Simulation summary

According to r2SCAN+rVV10//rev-vdW-DF2, solid Sn(C6H12NS2)2(C4H9)2 (C6H12NS2 has SMILES CCCCN(C)C(=S)[S-], C4H9 has SMILES [CH2-]CCC) (molecular crystal, space group C2/c, 2 formula units per primitive cell) (remark: the same calculation in rev-vdW-DF2 missed its lab check on differences between like compounds; melting and decomposition are ignored) has a decadic logarithm of the saturation pressure p_sat in Pa at 25 °C of -12.1, a decadic logarithm of the saturation pressure p_sat in Pa at 225 °C of 1.0, a decadic logarithm of the saturation pressure p_sat in Pa at 275 °C of 2.8, a decadic logarithm of the saturation pressure p_sat in Pa at 325 °C of 4.3 and a sublimation point at 1 Torr of 528 K.
At the harmonic transition-state theory on rev-vdW-DF2 level, the reaction TiCpCl3* → Ti(cyclo[CCHCHCHCH])Cl3* + H* on Si-terminated C49-TiSi2(021) (axes a < c < b) (remark: this method missed its lab check on barriers; further bonds break past the saddle) shows a log₁₀ of the forward rate constant kf (s⁻¹) at 200 °C of 4.1, a log₁₀ of the forward rate constant kf (s⁻¹) at 300 °C of 5.5, a log₁₀ of the forward rate constant kf (s⁻¹) at 400 °C of 6.4, a log10(k_rev/s⁻¹) at 300 °C, per site at unit coverages of -1.8 and a log₁₀ of the surface reaction probability per collision from the gas phase at 300 °C of -7.8.
At the r2SCAN+rVV10 level, O3 on Si0.5Ge0.5(100) with Si–OH and Ge–H on every dimer, arranged on alternate sides of the row (intact molecule, surface coverage 0.82 nm^-2) (remark: not checked against measurements; the gap nearly closes, so it's sensitive to the cell and method; one random arrangement of the alloy; at best metastable, as a reacted form is lower in r2SCAN+rVV10; a bond of the surface opens) shows an adsorption energy, negative when adsorption is favourable of -1.19 eV.
At the ωB97M-V//ωB97X-D3(BJ) level, gaseous ZrEt4 (name: tetraethylzirconium) (remark: not checked against measurements) shows a vertical ionisation energy (VIE) of 8.63 eV, an adiabatic ionization energy (AIE) including structural rearrangement of the cation of 7.19 eV, an adiabatic electron affinity (EA_a) of 0.10 eV and a vertical electron detachment energy of the anion of 0.62 eV.
According to r²SCAN, an In atom (bonded to 5 O; 2.99 Å from the defect) at an O vacancy holding one H (charge +1; as H on metal; the missing O was bonded to 4 In; nearest metals In at 2.1 Å, In at 2.2 Å, In at 2.6 Å, In at 3.0 Å and In at 3.5 Å) in amorphous InZnO_x (In/Zn = 2/1) (remark: such values missed their lab check, which had only other elements; a learned potential made the glass) has an indium-115 quadrupolar coupling C_Q of -266 MHz and an electric field gradient asymmetry parameter of 0.83.
According to ωB97X-D3(BJ), the reactant complex of the gas-phase protolysis Ir(MeCp)(cod) + HCOOH → Ir(HCOO)(cod) + MeCpH (singlet; MeCpH: 1-methylcyclopentadiene, cod: 1,5-cyclooctadiene) has an iridium–carbon distance for the bond that the reaction cleaves of 2.20 Å, a Mayer bond order (MBO) of the Ir–C bond cleaved during the reaction of 1.95, a hydrogen–oxygen distance for the bond that the reaction cleaves of 0.99 Å, a Mayer bond order (MBO) of the H–O bond cleaved during the reaction of 0.85, a r(Ir–O) for the bond made in the reaction of 3.49 Å and a Mayer bond order of the new Ir–O bond made by the reaction of 0.00.
At the rev-vdW-DF2 level, the surface reaction CH3CHC(O)CHCHCHC(ads) + O(ads) → CH3CHC(O)CCHCHC(ads) + OH(ads) on Ir(111) (remark: this method missed its lab check) shows an activation energy relative to the separately adsorbed reactants of 1.22 eV.
According to PBEsol (partly with r2SCAN force constants) + T-matrix and Boltzmann transport, Zn-site Mg (MgZn) in ZnInGaO4 (zinc indium gallium oxide) in R3m, no. 160 (ordered structure, neutral charge state, defect concentration 1×10²⁰ cm⁻³) (remark: the same calculation in r2SCAN missed its lab check; the real, disordered material conducts heat much less well) has a phonon thermal conductivity normal to the c-axis at 300 K of 23.9 W m⁻¹ K⁻¹ and a κL ∥ c at 300 K of 18.1 W m⁻¹ K⁻¹.
At the RPBE on r2SCAN+rVV10 geometries level, one Re atom on free-standing monolayer h-BN with a four-atom hole (one N and its three neighbours) (remark: the same calculation in r2SCAN+rVV10 missed its lab check; a second code binds it more weakly) shows an E_sheet + E_free atom − E_sheet+atom at the most stable site of 8.26 eV.
According to HSE06, the F-vacancy pair (FO–VO) in ordered Hf0.5Zr0.5O2 in Pc, no. 7 (polar orthorhombic phase, Hf and Zr in alternate (001) planes, charge 0, spin 1/2, on the O site with 2 Hf and 1 Zr at a mean 2.11 Å and the O site with 2 Hf and 2 Zr at a mean 2.19 Å, about C1 symmetry, nucleus: Zr with 6 O at 2.07 to 2.25 Å, with the most spin) has a Voronoi spin population of the atom of 0.200 electrons, an integrated s spin density inside the atomic PAW sphere of 0.014 electrons, an atomic p spin population ρp (PAW sphere) of 0.002 electrons, a d-projected spin magnetization within the atom's PAW sphere of 0.121 electrons and a f-orbital spin population in the atom's PAW sphere of 0.001 electrons.
At the r2SCAN ΔSCF on r2SCAN+rVV10 geometries level, an O atom (in C5H8O2; bonded to H and C) of reacted acetylacetone (enol) (turned into C6H11O2 (with CH3 from the slab, on Si)) on am-SiO2 with a surface concentration of 4.1 Si-CH3 moieties per nm² (θ = 0.69 nm⁻²) (remark: its lab check passed, but had no case like this; one small patch, and a learned potential made the glass; other products may be lower) shows an O 1s core-electron binding energy (CEBE) from the adsorbate-free substrate's vacuum level on a scale anchored to one measured line of 537.54 eV, a ΔBE(O 1s) vs. the substrate peak of 0.20 eV, an O 1s CLS in the initial-state approximation, relative to the substrate peak of -0.45 eV and a ΔBE_final(O 1s) vs. substrate peak of 0.65 eV.
At the r²SCAN level, interstitial O at the metastable form of the coincidence interface of Al-terminated θ-CuAl2(001) with N-terminated WC-type TaN(0001) (most stable site, one solute atom per 1.08 nm², matched at 3:15 surface cells, rotated by 15°, TaN strained by 0.1% and -3.7%) (remark: an idealized interface, with no sites tried inside the TaN; the clean interface may be only metastable; a lower structure may exist) shows a shortest O-Al distance from the solute of 1.80 Å and a volume of the Voronoi polyhedron around the O solute of 9.9 Å^3.
At the PBE0-D3(BJ)//ωB97X-D3(BJ) level, the gas-phase dissociative ionization e⁻ + WCl5(SMe) → WCl4(SMe)⁺ + Cl + 2 e⁻ (remark: not checked against measurements) shows a thermochemical threshold Eth(0 K) of 10.07 eV.
At the PBEsol on r2SCAN geometries level, an extra Ir atom in amorphous Ta50Si20N30 (relaxed from the largest voids, mean over sites) (remark: the same calculation in r2SCAN missed its lab check; a learned potential made the glass; the glass settled further at some sites; single hops understate the barrier to diffusion) shows a lowest single-hop migration barrier of 1.48 eV and an insertion energy at the transition state of the easiest hop, with respect to bulk Ir of 1.01 eV.
At the PBEsol level, the 180° domain wall on (21-30) in wurtzite SiC (an IDB* with a kink every 2½ cells, whose step moves those kinks) (remark: not checked against measurements) shows a domain-wall energy of 536.7 mJ/m², a domain-wall migration barrier per unit area of 355.3 mJ/m² and a polarization difference across the domain wall of 381.6 μC/cm².
At the RPBE-D3//r2SCAN+rVV10 level, MeSO3H adsorbed on hydroxylated α-Al2O3(0001), with 15.3 bridging OH per nm² (intact molecule, surface coverage 0.73 nm^-2) (remark: not checked against measurements; at best metastable, as a reacted form is lower in r2SCAN+rVV10) shows an adsorption energy, negative when adsorption is favourable of -0.68 eV.